With r2SCAN, we obtain for Cd2PAt (I-42d) a volume per atom of 33.3 Å3/atom.

Calculations on BiSbSTeSe (Cm, No. 8) (+1% biaxial strain in the (100) plane) with r2SCAN+D3(BJ) yield a volume per atom of 29.7 Å3/atom.

Calculations on Mg₂GaBiO₆ (R3, No. 146) (-4.5% biaxial strain in the (10-10) plane) with PBEsol yield a volume per atom of 10.4 Å3/atom.

Calculations on C2BiO3 (C2/m) (-2.4% biaxial strain in the (100) plane) with LDA (remark: doubtful: it relaxed to a cell whose proportions differ from the given one's by over 8%) yield a volume per atom of 12.8 Å3/atom.